According to DFT (r2SCAN), LaRh2GeP (P4/nmm) has a n(Ge 4s) per atom summed over filled states of 1.3, a germanium 4s band centre (filled states only, Fermi level at zero) of -9.11 eV, a n(Ge 4p) per atom summed over filled states of 2.7, a germanium 4p band centre (filled states only, Fermi level at zero) of -3.55 eV, a n(P 3p) per atom summed over filled states of 3.5 and a phosphorus 3p band centre (filled states only, Fermi level at zero) of -4.62 eV.
According to DFT (r2SCAN), Ca₂Ni₂Rh (Immm, no. 71) has an imaginary part of the dielectric constant due to interband transitions at 3 eV of 10 and an imaginary part of the dielectric constant due to interband transitions at 5 eV of 4.7.
At the DFT (r2SCAN) level, Ge₂Ir₇La₃ (R-3m, no. 166) shows an average Bader charge of La of 1.55 e, an average Bader charge of Ir of -0.78 e and an average Bader charge of Ge of 0.41 e.
According to DFT (r2SCAN), CdF₈HfLi₂ (I-4, no. 82) has an average Bader charge of Li of 0.92 e, an average Bader charge of Cd of 1.55 e, an average Bader charge of Hf of 2.94 e and an average Bader charge of F of -0.79 e.
At the r²SCAN+rVV10 level, GeSe₂Sr (Pmc2₁, no. 26) shows a first-order pressure coefficient of the electronic gap of -20.0 meV/GPa, a computed volumetric deformation potential of the energy gap of 0.87 eV, a computed volume deformation potential of the minimum direct band gap of 1.47 eV and a bulk modulus of elasticity of 43.3 GPa.
According to r²SCAN+rVV10, C₁₃H₉Cl₂NO₃S (P-1, no. 2) has an electric field gradient (EFG) V_zz at nitrogen nuclei of -8.33 ×10²¹ V/m², a η_Q(N) of 0.45, a N quadrupolar coupling magnitude of 4.12 MHz, a highest N NQR frequency of 3.55 MHz, an electric field gradient (EFG) V_zz at sulfur nuclei of 5.74 ×10²¹ V/m² and a η_Q(S) of 0.14.
According to r²SCAN+rVV10, Ba₂F₂GeTe₂ (P-4m2, no. 115) has an energy above the ground-state hull of 97 meV/atom, a cohesive energy (E_coh) of 4.54 eV/atom, a crystal density of 5.28 g/cm^3 and a DFT+SOC formation energy of -2.356 eV/atom.
According to r²SCAN+rVV10 shifted to the HSE06 gap, C14H10CuN4O6S2 (P-1) has a threshold energy for direct absorption of 1 per micrometer of 3.92 eV, a computed E_onset − E_g of 0.31 eV, a threshold energy for direct absorption of 10 per micrometer of 4.84 eV, an α at 589 nm (direct transitions only) of 0.00 per μm and a maximum theoretical PV efficiency for a 0.5-micrometer-thick absorber (direct absorption only) of 0.2 %.